[PBE+D3(BJ)] CdMg2O4Zn (P3m1), neutral missing Cd atom, 32-atom supercell, elemental reference states (remark: doubtful: it includes the strain energy of another functional's geometry): formation enthalpy = 4.76 eV
[MACE-MPA-0+D3(BJ) (machine-learned potential)] La3NbO7 (Cmcm), neutral missing Nb atom, 44-atom supercell, elemental reference states: formation enthalpy = 15.66 eV
[WC] AlAs6Ga5 (P1), neutral As antisite on the Ga site (site 3 of 5), 24-atom supercell, elemental reference states (remark: doubtful: it includes the strain energy of another functional's geometry): formation enthalpy = 2.07 eV
[GGA-PBEsol] BrCl5Li6 (P2/m), neutral missing Li atom (site 4 of 4), 24-atom supercell, elemental reference states: formation enthalpy = 4.55 eV
[PET-OMat-S+D3(BJ) (machine-learned potential)] BiSb3Se3Te3 (P1), neutral Sb vacancy (next to 4 Se and 2 Te), 30-atom cell, from the pure elements: formation enthalpy = 1.49 eV
[rev-vdW-DF2] Mo2S2SeTe (P3m1), neutral Mo self-interstitial, 24-atom supercell, elemental reference states (remark: doubtful: the cells may differ in a second way, such as a distortion that only some of them made, so their differences needn't come from the stated change): formation enthalpy = 3.47 eV
[PET-MAD-S 1.6 (machine-learned potential)] As2Cu4P2Ti (P4/mmm), neutral missing Cu atom, 36-atom supercell, elemental reference states: formation enthalpy = 0.47 eV
[SevenNet-l3i5 (machine-learned potential)] Si2TaTi (Cmmm), neutral missing Ta atom, 32-atom supercell, elemental reference states (remark: doubtful: it relaxed to a cell whose proportions differ from the given one's by over 8%): formation enthalpy = 0.18 eV
[PW91] BF4InTe (F-43m), neutral Te antisite on the In site, 28-atom supercell, elemental reference states (remark: doubtful: it includes the strain energy of another functional's geometry): formation enthalpy = 1.16 eV
[PET-OMat-S (machine-learned potential)] Mg4SeTe3 (Cm), neutral Se vacancy, 32-atom cell, from the pure elements: formation enthalpy = 4.08 eV
[MACE-MPA-0+D3(BJ) (machine-learned potential)] ordered Hf0.75Ti0.25S2 (P2/m), neutral missing S atom (site 1 of 4), 24-atom supercell, elemental reference states: formation enthalpy = 3.33 eV
[GGA-PBEsol] rhodium trifluoride (R-3c), neutral missing Rh atom, 32-atom cell, Rh-rich growth conditions (remark: doubtful: it includes the strain energy of another functional's geometry): formation enthalpy = 3.31 eV
[PBE+D3(BJ)] WSTe (P3m1), neutral W vacancy (site 1 of 4), 36-atom cell, from the pure elements: formation enthalpy = 2.29 eV
[PBE+D3(BJ)] GaIn3SSe3 (P3m1), neutral missing Ga atom, 32-atom supercell, elemental reference states: formation enthalpy = 2.30 eV
[GGA-PBE] ZrHf2N4 (Pm), neutral F interstitial, 28-atom cell, from the pure elements: formation enthalpy = -1.92 eV
[GGA-PBE] WS2, neutral W vacancy in a sheet, 36-atom cell, S-rich: formation enthalpy = 4.03 eV
[GGA-PBEsol] W2Zr (Fd-3m), neutral missing W atom, 24-atom cell, W-rich growth conditions (remark: doubtful: it includes the strain energy of another functional's geometry): formation enthalpy = 4.45 eV
[PBE+D3(BJ)] AlAsInP (R3m), neutral missing Al atom, 28-atom supercell, elemental reference states (remark: doubtful: it includes the strain energy of another functional's geometry): formation enthalpy = 4.04 eV
[GGA-PBEsol] C14 Mg2Y (P6_3/mmc), neutral missing Y atom, 36-atom cell, Y-rich growth conditions: formation enthalpy = 1.83 eV
[GGA-PBEsol] rhombohedral aluminium carbide, neutral missing C atom (5-fold site), in-plane strain: +1.5% biaxial, plane: (0001), cell size: 49 atoms, μ_Al at the Al-rich limit: formation enthalpy = 2.64 eV
[PET-OMat-S (machine-learned potential)] Hf2O8TiZr (I-4), neutral Ti antisite on the Hf site (4-fold site), 24-atom supercell, elemental reference states: formation enthalpy = 1.67 eV
[WC] Cd3S2Se (Cm), neutral missing Se atom (site 1 of 2), 36-atom supercell, elemental reference states (remark: doubtful: it includes the strain energy of another functional's geometry): formation enthalpy = 2.50 eV
[SevenNet-l3i5 (machine-learned potential)] wurtzite ZnS (P63mc), neutral S vacancy, 36-atom cell, Zn-rich: formation enthalpy = 2.42 eV
[GGA-PBEsol] Cd3S3SeZn (P3m1), neutral missing S atom (site 2 of 3), 32-atom supercell, elemental reference states: formation enthalpy = 2.77 eV